Computed values

ZnHgB₄C₂Si₂ in Pm was studied in SCAN (remark: doubtful: it includes the strain energy of another functional's geometry), where its energy of mixing from HgB2CSi and ZnB2CSi in the Pmn21 structure equals -0.438 meV/atom.